formula; case; method; remark; ΔE_seg from a substitutional site in bulk NiAl (negative = attractive) [eV]
substitutional Ru_Ni at the coincidence boundary between NiAl (110) and N-terminated wz-AlN (000-1); substituting for Ni 2.9 Å from the interface plane, one solute atom per 0.93 nm², matched at 8:11 surface cells, rotated by 12.4°, AlN strained by 3.7% and -2.7%; r²SCAN; "not checked against measurements; an idealized interface, with no sites tried inside the AlN"; -0.11